{"compound": "MgCdSnGeO6", "space_group": "R3", "system": "-1.5% biaxial strain in the (0001) plane", "method": "optB88-vdW", "hole mass (harmonic mean over directions) [m_e]": 1.935}